Ag$_3$SbS$_4$ [I$\bar{4}$2m, No. 121] was studied in DFT (r2SCAN), where its electronic permittivity equals 8.63, its ionic permittivity equals 2.71, its refractive index equals 2.94, its birefringence equals 0.042, its reflectance below the gap equals 0.242 and its electronic polarisability equals 33.3 Å³ per formula unit.

Within hybrid DFT (HSE06), YVF$_6$ [Fm$\bar{3}$m, No. 225] is found to have an electronic permittivity of 2.02, a refractive index of 1.42, a birefringence of 0.000, a reflectance below the gap of 0.030 and an electronic polarisability of 8.39 Å³ per formula unit.

h-tungstic oxide [P6/mmm, No. 191] was studied in hybrid DFT (HSE06), where its electronic permittivity equals 5.90, its refractive index equals 2.43, its birefringence equals 0.101, its reflectance below the gap equals 0.174 and its electronic polarisability equals 8.85 Å³ per formula unit. Experimentally, WO3 (P21/c) has an electronic permittivity of 5 (300 K), a refractive index of 2.3 and a size of the birefringence of 0.42 (single crystal, 298 K, maximum birefringence, modified Chaulnes method).

Within hybrid DFT (HSE06), CdC$_7$H$_2$O$_6$·3H$_2$O [P1, No. 1] is found to have an electronic permittivity of 2.71, a refractive index of 1.65, a birefringence of 0.312, a reflectance below the gap of 0.060 and an electronic polarisability of 20.8 Å³ per formula unit.

Cu$_2$(PO$_4$)F [C2/c, No. 15] was studied in hybrid DFT (HSE06), where its electronic permittivity equals 3.21, its refractive index equals 1.79, its birefringence equals 0.027, its reflectance below the gap equals 0.081 and its electronic polarisability equals 8.73 Å³ per formula unit.

Within r²SCAN and HSE06, CaVSeO6 [P-31c] is found to have an electronic permittivity of 3.95, an ionic permittivity of 9.19, a refractive index of 1.99, a birefringence of 0.354, a reflectance below the gap of 0.109 and an electronic polarisability of 12.6 Å³ per formula unit.

calcium phosphinate [C2/c, No. 15] was studied in r²SCAN and r²SCAN+rVV10, where its electronic permittivity equals 2.53, its ionic permittivity equals 2.48, its refractive index equals 1.59, its birefringence equals 0.043, its reflectance below the gap equals 0.052 and its electronic polarisability equals 10.8 Å³ per formula unit.

Within hybrid DFT (HSE06), HgZn$_2$Se$_3$ [Cc, No. 9] is found to have an electronic permittivity of 7.03, a refractive index of 2.65, a birefringence of 0.032, a reflectance below the gap of 0.205 and an electronic polarisability of 23.3 Å³ per formula unit.

Within hybrid DFT (HSE06), double perovskite Ba$_2$LuNbO$_6$ is found to have an electronic permittivity of 4.27, a refractive index of 2.07, a birefringence of 0.000, a reflectance below the gap of 0.121 and an electronic polarisability of 18.3 Å³ per formula unit.

Within hybrid DFT (HSE06), Li2NiMn2O6 [Cmce] is found to have an electronic permittivity of 4.82, a refractive index of 2.19, a birefringence of 0.671, a reflectance below the gap of 0.140 and an electronic polarisability of 14.5 Å³ per formula unit.

Within hybrid DFT (HSE06), nickel(II) hexacyanoplatinate(IV) [Fm$\bar{3}$m, No. 225] is found to have an electronic permittivity of 2.41, a refractive index of 1.55, a birefringence of 0.000, a reflectance below the gap of 0.047 and an electronic polarisability of 21.5 Å³ per formula unit.

MgIrF$_6$ [R$\bar{3}$, No. 148] was studied in hybrid DFT (HSE06), where its electronic permittivity equals 2.40, its refractive index equals 1.55, its birefringence equals 0.012, its reflectance below the gap equals 0.046 and its electronic polarisability equals 7.55 Å³ per formula unit.